Crystal & Space group & System & Method & Remark & Result \\
\hline
Co-Ag-Cu compound CoAgCu2 & P4/mmm & (110) facet, 3.8 Å film & DFT (PBE) & - & mean NN distance 2.449 Å; distance between the top and bottom atomic planes of the slab 2.220 Å; shortest interatomic distance d_min 2.312 Å \\
Ni & - & (311) facet, 11.4 Å film & DFT-LDA & - & mean NN distance 2.375 Å; distance between the top and bottom atomic planes of the slab 10.09 Å; shortest interatomic distance d_min 2.342 Å \\
K2Be2AsP & P-6m2 & (11-20) facet, 7.6 Å film & DFT (PBEsol) & - & mean NN distance 2.407 Å; distance between the top and bottom atomic planes of the slab 6.640 Å; shortest interatomic distance d_min 1.980 Å \\
CaMgGe & F-43m & (110) surface, 9.6 Å film & DFT (PBE) & - & mean NN distance 2.844 Å; distance between the top and bottom atomic planes of the slab 7.611 Å; shortest interatomic distance d_min 2.781 Å \\
BiSc2N3 (bismuth scandium nitride) & Immm & (010) facet, 9.6 Å film & DFT (PBE) & - & mean NN distance 2.193 Å; distance between the top and bottom atomic planes of the slab 7.473 Å; shortest interatomic distance d_min 2.153 Å \\
MnP-type RhGe & - & (001) facet, 9.7 Å film & DFT (PBEsol) & - & mean NN distance 2.440 Å; distance between the top and bottom atomic planes of the slab 8.569 Å; shortest interatomic distance d_min 2.431 Å \\
Co2PBr & P-6m2 & (11-20) facet, 4.9 Å film & DFT (PBE) & - & mean NN distance 2.191 Å; distance between the top and bottom atomic planes of the slab 5.002 Å; shortest interatomic distance d_min 2.137 Å \\
Fe-Co compound FeCo & P-6m2 & (11-20) facet, 8.5 Å film & DFT (PBEsol) & doubtful & mean NN distance 2.326 Å; distance between the top and bottom atomic planes of the slab 7.105 Å; shortest interatomic distance d_min 2.279 Å \\
Ga3AlSb4 & P3m1 & (11-20) surface, 4.3 Å film & DFT (PBEsol) & - & mean NN distance 2.602 Å; distance between the top and bottom atomic planes of the slab 2.766 Å; shortest interatomic distance d_min 2.597 Å \\
HfZrTaSe6 (hafnium zirconium tantalum selenide) & Cm & two-dimensional (2D) nanosheet, 2 layers & PBE+D3(BJ) & - & mean NN distance 2.630 Å; distance between the outermost atomic planes 9.387 Å; mean layer spacing 6.090 Å \\
TaNb2WO8 (tantalum niobium tungsten oxide) & Cmm2 & (010) facet, 3.5 Å film & DFT (PBEsol) & - & mean NN distance 1.953 Å; distance between the top and bottom atomic planes of the slab 2.561 Å; shortest interatomic distance d_min 1.882 Å \\
PtS2 (platinum sulfide) & P-3m1 & two-dimensional (2D) nanosheet, 5 layers & PBE+D3(BJ) & - & mean NN distance 2.394 Å; distance between the outermost atomic planes 21.30 Å; mean layer spacing 4.712 Å \\
L21 Co2FeSi & - & (110) facet, 4.0 Å film & DFT (PBE) & - & mean NN distance 2.376 Å; distance between the top and bottom atomic planes of the slab 2.182 Å; shortest interatomic distance d_min 2.373 Å \\
Ir-Rh-Pd compound IrRhPd2 & C2/m & (010) facet, 6.8 Å film & DFT (PBEsol) & - & mean NN distance 2.601 Å; distance between the top and bottom atomic planes of the slab 5.487 Å; shortest interatomic distance d_min 2.505 Å \\
chalcopyrite CuInSe2 & I-42d & (110) facet, 12.2 Å film & DFT (PBEsol) & - & mean NN distance 2.419 Å; distance between the top and bottom atomic planes of the slab 10.71 Å; shortest interatomic distance d_min 2.310 Å \\
C & R-3m & two-dimensional (2D) nanosheet, 4 layers & rVV10 & - & mean NN distance 1.426 Å; distance between the outermost atomic planes 10.56 Å; mean layer spacing 3.519 Å \\
Mg-Rh compound MgRh & - & slab model of the (110) surface, about 11 Å thick, with Au for the outermost Rh & DFT (PBEsol) & - & mean NN distance 2.654 Å; distance between the outermost atomic planes 9.055 Å; substituent–host NN distance in the slab 2.679 Å \\
wurtzite InN & P63mc & (11-20) surface, 5.3 Å film & DFT (PBE) & - & mean NN distance 2.110 Å; distance between the top and bottom atomic planes of the slab 3.663 Å; shortest interatomic distance d_min 2.081 Å \\
Hf3Ge2 (hafnium germanide) & P4/mbm & (100) facet, 3.6 Å film & DFT (PBEsol) & - & mean NN distance 2.742 Å; distance between the top and bottom atomic planes of the slab 2.071 Å; shortest interatomic distance d_min 2.632 Å \\
HfWO4 (hafnium tungsten oxide) & P4/mmm & (101) facet, 8.6 Å film & DFT (PBEsol) & - & mean NN distance 2.064 Å; distance between the top and bottom atomic planes of the slab 7.515 Å; shortest interatomic distance d_min 1.952 Å \\
InGa4As3Sb2 & Imm2 & (010) facet, 4.3 Å film & DFT (PBE) & - & mean NN distance 2.519 Å; distance between the top and bottom atomic planes of the slab 3.962 Å; shortest interatomic distance d_min 2.423 Å \\
TiSiC2 & P3m1 & (11-20) facet, 6.5 Å film & DFT (PBEsol) & - & mean NN distance 1.865 Å; distance between the top and bottom atomic planes of the slab 5.099 Å; shortest interatomic distance d_min 1.794 Å \\
B1 AlN & - & (001) facet, 6.1 Å film & r2SCAN meta-GGA & - & mean NN distance 2.004 Å; distance between the top and bottom atomic planes of the slab 4.118 Å; shortest interatomic distance d_min 1.989 Å \\
PtNiGeSi & P21/m & (010) facet, 3.5 Å film & DFT (PBEsol) & - & mean NN distance 2.267 Å; distance between the top and bottom atomic planes of the slab 3.158 Å; shortest interatomic distance d_min 2.187 Å \\
Ca-Mg-Pd-Zn compound Ca2MgPdZn & Imm2 & (100) facet, 8.7 Å film & DFT (PBEsol) & - & mean NN distance 2.706 Å; distance between the top and bottom atomic planes of the slab 6.603 Å; shortest interatomic distance d_min 2.509 Å \\
InS (indium sulfide) & P63/mmc & two-dimensional (2D) nanosheet, 2 layers & PBE+D3(BJ) & - & mean NN distance 2.536 Å; distance between the outermost atomic planes 13.29 Å; mean layer spacing 8.111 Å \\
LiAg3Br4 & C2/m & (010) surface, 10.2 Å film & DFT (PBE) & - & mean NN distance 2.655 Å; distance between the top and bottom atomic planes of the slab 8.891 Å; shortest interatomic distance d_min 2.419 Å \\
Ge4H & - & two-dimensional (2D) nanosheet, with F for the outermost H & DFT (PBE) & - & mean NN distance 2.198 Å; distance between the outermost atomic planes 14.27 Å; substituent–host NN distance in the slab 1.772 Å \\
GaAl2P3 (gallium aluminum phosphide) & Imm2 & (100) facet, 5.8 Å film & DFT (PBEsol) & - & mean NN distance 2.339 Å; distance between the top and bottom atomic planes of the slab 4.270 Å; shortest interatomic distance d_min 2.316 Å \\
AgCuS & Cmcm & (010) surface, 13.7 Å film & DFT (PBE) & - & mean NN distance 2.299 Å; distance between the top and bottom atomic planes of the slab 12.79 Å; shortest interatomic distance d_min 2.140 Å \\
InGaSb2 & P3m1 & (11-20) surface, 9.1 Å film & DFT (PBE) & - & mean NN distance 2.724 Å; distance between the top and bottom atomic planes of the slab 7.628 Å; shortest interatomic distance d_min 2.655 Å \\
BN & Fmm2 & two-dimensional (2D) nanosheet, 2 layers & rev-vdW-DF2 & - & mean NN distance 1.451 Å; distance between the outermost atomic planes 3.326 Å; mean layer spacing 3.325 Å \\